Computed values

Co12P7Y2 (P-6, No. 174) was studied in r2SCAN, where its avg. Bader vol. (Y) equals 13.0 Å^3, its avg. Bader vol. (Co) equals 10.4 Å^3 and its avg. Bader vol. (P) equals 14.0 Å^3.
C2H4N4O2S2 (P21/c, No. 14) was studied in r²SCAN+rVV10, where its avg. Bader vol. (C) equals 7.9 Å^3, its avg. Bader vol. (H) equals 2.8 Å^3, its avg. Bader vol. (O) equals 18.1 Å^3, its avg. Bader vol. (N) equals 15.6 Å^3 and its avg. Bader vol. (S) equals 15.1 Å^3.
La4Mg3Sc (P4/mmm, No. 123) was studied in r2SCAN, where its avg. Bader vol. (La) equals 32.8 Å^3, its avg. Bader vol. (Sc) equals 32.8 Å^3 and its avg. Bader vol. (Mg) equals 29.3 Å^3.
Within r2SCAN, MgRh5Al6 (Immm) is found to have an avg. Bader vol. (Mg) of 5.1 Å^3, an avg. Bader vol. (Rh) of 24.3 Å^3 and an avg. Bader vol. (Al) of 6.3 Å^3.
Zr3Rh5Si2 (P4/mbm) was studied in r2SCAN, where its avg. Bader vol. (Zr) equals 13.3 Å^3, its avg. Bader vol. (Rh) equals 19.2 Å^3 and its avg. Bader vol. (Si) equals 11.5 Å^3.
Within r²SCAN+U, Ba2UCmO6 (Fm-3m, No. 225) is found to have an avg. Bader vol. (Ba) of 25.6 Å^3, an avg. Bader vol. (U) of 14.8 Å^3, a ⟨V_Bader⟩(Cm) of 16.4 Å^3 and an avg. Bader vol. (O) of 15.4 Å^3.
Within r2SCAN, BaMg5 (F-43m) is found to have an avg. Bader vol. (Ba) of 31.7 Å^3 and an avg. Bader vol. (Mg) of 28.0 Å^3.
In2Pt9Ti (P4/mmm, No. 123) was studied in r2SCAN, where its avg. Bader vol. (Ti) equals 8.7 Å^3, its avg. Bader vol. (Pt) equals 17.2 Å^3 and its avg. Bader vol. (In) equals 12.8 Å^3.
Within r²SCAN+rVV10, Ba2SiTe5 (Cm, No. 8) is found to have an avg. Bader vol. (Ba) of 29.8 Å^3, an avg. Bader vol. (Si) of 16.3 Å^3 and an avg. Bader vol. (Te) of 46.1 Å^3.
Within r²SCAN+rVV10, HgI6PbTl2 (P1, No. 1) is found to have an avg. Bader vol. (Tl) of 35.6 Å^3, an avg. Bader vol. (Pb) of 27.3 Å^3, an avg. Bader vol. (Hg) of 25.8 Å^3 and an avg. Bader vol. (I) of 49.4 Å^3.
Within r2SCAN, Na3O2Tl (Pnma, No. 62) is found to have an avg. Bader vol. (Na) of 9.6 Å^3, an avg. Bader vol. (Tl) of 34.2 Å^3 and an avg. Bader vol. (O) of 19.5 Å^3.
Sr3Zn2Al4 (P-6m2) was studied in r2SCAN, where its avg. Bader vol. (Sr) equals 20.6 Å^3, its avg. Bader vol. (Zn) equals 28.1 Å^3 and its avg. Bader vol. (Al) equals 29.8 Å^3.
Within r2SCAN, Pd3ScY6 (Cmc21, No. 36) is found to have an avg. Bader vol. (Y) of 21.0 Å^3, an avg. Bader vol. (Sc) of 26.5 Å^3 and an avg. Bader vol. (Pd) of 38.4 Å^3.
Within r2SCAN, C3In2Zr5 (R-3m, No. 166) is found to have an avg. Bader vol. (Zr) of 14.0 Å^3, an avg. Bader vol. (In) of 29.4 Å^3 and an avg. Bader vol. (C) of 14.9 Å^3.
Within r2SCAN, Ir2MnPt (P4/mmm, No. 123) is found to have an avg. Bader vol. (Mn) of 9.1 Å^3, an avg. Bader vol. (Ir) of 16.0 Å^3 and an avg. Bader vol. (Pt) of 16.0 Å^3.
La2MgNi (P4/mmm, No. 123) was studied in r2SCAN, where its avg. Bader vol. (La) equals 26.9 Å^3, its avg. Bader vol. (Mg) equals 29.8 Å^3 and its avg. Bader vol. (Ni) equals 23.7 Å^3.
Ba2AgZn (R3m) was studied in r²SCAN+rVV10, where its avg. Bader vol. (Ba) equals 48.6 Å^3, its avg. Bader vol. (Ag) equals 32.7 Å^3 and its avg. Bader vol. (Zn) equals 28.8 Å^3.
BaLa2N4V (Cmcm, No. 63) was studied in r2SCAN, where its avg. Bader vol. (Ba) equals 26.1 Å^3, its avg. Bader vol. (La) equals 20.1 Å^3, its avg. Bader vol. (V) equals 8.8 Å^3 and its avg. Bader vol. (N) equals 16.8 Å^3.
Within r2SCAN, SrGe3S4 (Pm) is found to have an avg. Bader vol. (Sr) of 18.1 Å^3, an avg. Bader vol. (Ge) of 18.6 Å^3 and an avg. Bader vol. (S) of 26.3 Å^3.
GeSi64 (P-43m) was studied in r2SCAN, where its avg. Bader vol. (Ge) equals 16.0 Å^3 and its avg. Bader vol. (Si) equals 20.1 Å^3.
Au5Ge2In2 (C2/m, No. 12) was studied in r2SCAN, where its avg. Bader vol. (Au) equals 23.6 Å^3, its avg. Bader vol. (In) equals 18.8 Å^3 and its avg. Bader vol. (Ge) equals 17.9 Å^3.
NiO8P2Ti (P21/m, No. 11) was studied in r²SCAN+U, where its avg. Bader vol. (Ni) equals 9.3 Å^3, its avg. Bader vol. (Ti) equals 7.1 Å^3, its avg. Bader vol. (P) equals 2.8 Å^3 and its avg. Bader vol. (O) equals 14.4 Å^3.
Sr6PtAu2 (P21/c) was studied in r2SCAN, where its avg. Bader vol. (Sr) equals 29.7 Å^3, its avg. Bader vol. (Pt) equals 47.5 Å^3 and its avg. Bader vol. (Au) equals 57.3 Å^3.
C12Fe8La21Sn7 (Fm-3m, No. 225) was studied in r2SCAN, where its avg. Bader vol. (La) equals 24.7 Å^3, its avg. Bader vol. (Fe) equals 13.7 Å^3, its avg. Bader vol. (Sn) equals 46.1 Å^3 and its avg. Bader vol. (C) equals 15.3 Å^3.